DFT results

Mg8Cu2AlZn (space group P422) | r2SCAN+D3(BJ) | mean density of states in a window of roughly ±0.4 eV centred on E_F 0.335 states/eV per atom
AgZnTi4Zr6 (space group I4/mmm) | WC | mean density of states in a window of roughly ±0.4 eV centred on E_F 1.210 states/eV per atom
Mg2Al3In3 (space group C222) | TM | mean density of states in a window of roughly ±0.4 eV centred on E_F 0.396 states/eV per atom | ΔE_mix vs. I4/mmm MgIn3 and I4/mmm MgAl3 67.22 meV/atom
Os7Re (space group P-6m2) | WC | mean density of states in a window of roughly ±0.4 eV centred on E_F 0.573 states/eV per atom
Cr2MoFe (space group R-3m) | LDA | mean density of states in a window of roughly ±0.4 eV centred on E_F 1.356 states/eV per atom | largest atomic spin magnetic moment 1.591 μB
NiPdZn10 (space group C2/m) | r2SCAN | mean density of states in a window of roughly ±0.4 eV centred on E_F 0.251 states/eV per atom
V2TiZrO8 (space group P1) | PBEsol+SOC | mean density of states in a window of roughly ±0.4 eV centred on E_F 0.376 states/eV per atom | largest atomic spin magnetic moment 1.018 μB | largest orbital moment magnitude on any atom 0.036 μB
AlRu (space group P2/m) | SG4 | mean density of states in a window of roughly ±0.4 eV centred on E_F 0.771 states/eV per atom